a-InGaZnO$_{4}$ surface at a coverage of 6.9 OH/nm², band of the Ga-O stretch of O bonded to three Ga and Zn (mixed with the Zn-O stretch of O bonded to three Ga and Zn; one mode per cell) at the reacting site before the step O-GaMe2* + H2O → O-GaMe(OH)* + CH4 (earlier: GaMe3 binds at O-H and loses Me as CH4), 1.2 nm² cell | DFT-PBEsol (remark: not checked against measurements; one small patch, and a learned potential made the glass; noisy force constants; less sure, as it couples to atoms that were held; rough, from few k-points) | infrared band strength per cell, summed over the two in-plane axes 110 km/mol
monoclinic HfO2 in P21/c, Ti on Hf's site next to Y on Hf's site, charge 0, spin 1/2, about C1 symmetry, nucleus: O with 3 Hf at 2.04 to 2.15 Å, 2.69 Å from the atom with the most spin | DFT-HSE06 (remark: a lower, rearranged state exists) | l = 1 component of the spin population in the atom's PAW sphere 0.028 electrons
θ-aluminium oxide, F$_{O}$–H$_{i}$ pair, charge -1, spin 1/2, on the O site with 3 Al at a mean 1.83 Å, about C1 symmetry, nucleus: F with 3 Al at 1.88 to 2.02 Å and 1 H at 2.05 Å, part of the defect, 1.93 Å from the atom with the most spin | DD-PBE0 on HSE06 geometries (remark: this charge is never the stable one) | Fermi contact hyperfine constant for ¹⁹F 856 MHz | ¹⁹F dipolar hyperfine coupling T (A∥ = A$_{iso}$ + 2T) 53.7 MHz | N↑ − N↓ in the atom's Voronoi cell 0.067 electrons
free-standing wz-ZnO(10$\bar{1}$0) (bulk space group P6_3mc, thickness of 6 cation layers), 2×1 cell, bare, doped with 1 In for Zn and 1 N for O per 34 Å² cell, dopants in the outermost cation layer | r2SCAN+rVV10 (remark: not checked against measurements) | mean doping-induced bond-vector change in cation layer 1 from the dopant-side face 0.12 angstrom | mean doping-induced bond-vector change in cation layer 2 from the dopant-side face 0.05 angstrom | mean doping-induced bond-vector change in cation layer 3 from the dopant-side face 0.01 angstrom | mean doping-induced bond-vector change in cation layer 4 from the dopant-side face 0.00 angstrom | mean doping-induced bond-vector change in cation layer 5 from the dopant-side face 0.00 angstrom | mean doping-induced bond-vector change in cation layer 6 from the dopant-side face 0.00 angstrom
alpha-quartz SiO2 in P3221, Re on Si's site, charge +1, spin 1, about C2 symmetry, nucleus: Si with 4 O at 1.59 to 1.66 Å, 3.24 Å from the atom with the most spin, mean of 2 alike | DD-PBE0 on HSE06 geometries (remark: the isotropic part lacks core polarization) | isotropic hyperfine interaction with the ²⁹Si nucleus -6.86 MHz | ²⁹Si dipolar hyperfine coupling T (A∥ = a$_{iso}$ + 2T) -0.99 MHz
anatase TiO$_{2}$:H (I41/amd) with H_O on 3.12% of O sites, 1.8×10²¹ cm⁻³, periodic array of neutral dopants, at the undoped r2SCAN lattice, no spin-orbit coupling | DFT-r2SCAN (remark: not checked against measurements) | Fermi-surface band velocity as a fraction of the undoped band's, corrected for folding by the dopant superlattice 0.86 | spectral weight retained by the unfolded band at E$_{F}$ 94 % | site-projected band weight on H (Fermi surface) 0.0 % | contribution of the replaced host atom to the band at the Fermi surface before doping 0.1 %
10-cation-layer α-Ga$_{2}$O$_{3}$(11$\bar{2}$0) slab (corundum, R$\bar{3}$c) in vacuum, indexed on a 5.0 × 5.0 × 13.4 Å cell, bare | r2SCAN+rVV10 (remark: not checked against measurements) | mean QTAIM charge of the cations in cation plane 1 from the surface (top and bottom averaged) 1.91 e | mean QTAIM charge of the cations in cation plane 2 from the surface (top and bottom averaged) 1.97 e | mean QTAIM charge of the cations in cation plane 3 from the surface (top and bottom averaged) 1.98 e | mean QTAIM charge of the cations in cation plane 4 from the surface (top and bottom averaged) 1.98 e | mean QTAIM charge of the cations in cation plane 5 from the surface (top and bottom averaged) 1.98 e
Al(C$_{2}$H$_{5}$)$_{2}$* + CuCl* -> Al(C$_{2}$H$_{5}$)$_{2}$Cl* + Cu* on Al/Cu-terminated η2 CuAl (001) (lattice parameters b < c < a) | RPBE//rev-vdW-DF2 (remark: this method puts whole depositions too far uphill) | energy change of the surface reaction, each species adsorbed on its own 0.05 eV
monoclinic zirconium oxide in P2$_{1}$/c, no. 14, Pd$_{Zr}$, net spin 1 μB at charge -1 and 0 μB at charge -2, in a metastable form at charge -2 | HISS + one-dimensional multiphonon theory with HSE06 coupling (remark: a lower electronic state was found; such values missed their lab check badly, and real capture can be far faster) | σ$_{n}$ (direct multiphonon, 300 K, q = -1) 1.2e-21 cm²
(001)-oriented silicon with a chemisorbed hydrogen adlayer (2×1 reconstruction), neutral In atom on Si's site, 2.36 nm² cell | HSE06-D3(BJ)//r2SCAN+rVV10 (remark: r2SCAN+rVV10 missed its lab check; its electronic state is in doubt) | segregation energy from the ninth atomic layer to the top atomic layer (negative if favourable) -0.24 eV | surface segregation energy from the 9th to the 2nd atomic layer, negative if favored -0.20 eV | E(layer 3, between dimer rows) − E(layer 9), negative if favorable -0.36 eV | segregation energy from the ninth atomic layer to the third atomic layer (under a dimer row), negative if favorable 0.23 eV | E(layer 4, between dimer rows) − E(layer 9), negative if favorable -0.16 eV | energy to move the atom from the ninth to the fourth atomic layer below a dimer row, negative if favourable 0.25 eV
zinc-blende gallium monoarsenide in F$\bar{4}$3m, no. 216, Ag$_{Ga}$, net spin 1 μB at charge -1 and 0 μB at charge -2 | HISS + one-dimensional multiphonon theory with HSE06 coupling (remark: from an extrapolated curve; other routes probably dominate; such values missed their lab check badly, and real capture can be far faster) | hole capture cross section by direct multiphonon emission at 300 K for the defect in charge state -2 8.9e-21 cm²
the gas-phase dissociative electron attachment e⁻ + ZnMe2(SMe2) → ZnMe(SMe2)⁻ (as loosely held pieces) + CH3 | CCSD(T)//ωB97X-D3(BJ) (remark: not checked against measurements) | E$_{th}$ (thermochemical, 0 K) 2.35 eV